DFT results

crystal	symmetry	theory	result
HfTiSiN4	P4_122, No. 91	r2SCAN meta-GGA	density 6.87 g/cm³; energy above competing phases 218 meV/atom; cohesive energy 6.38 eV/atom
Mg4Ti3N6	R-3m, No. 166	r2SCAN meta-GGA	density 3.91 g/cm³; energy above competing phases 23 meV/atom; cohesive energy 5.24 eV/atom; states at Fermi level 0.13 per eV per atom